According to DD-PBE0, O_i in a-InGaZnO₄ (quench rate 270 K/ps) (at a site where it rests at charge 0 as a peroxide ion, with O bonded to Zn at 2.00 Å, In at 2.09 Å, and O bonded to In at 2.12 Å, Zn at 2.27 Å, Zn at 2.32 Å) (remark: a learned potential made the glass; not checked against measurements, and a related check on crystals missed; a single hole may be bound too weakly; one site in one model; includes a lasting rearrangement of the glass) has a (−/2−) double acceptor level below the conduction band of 1.68 eV and a (−/2−) double acceptor level above the valence band of 1.56 eV.
According to hybrid DFT (HSE06), La substituting for Mo (La_Mo) in 3R-MoS₂ [R3m] (remark: may be too deep; less sure for a partly filled d or f shell; a charge may not be stable; not checked against measurements) has a (2−/3−) triple acceptor level below the conduction band of 0.24 eV.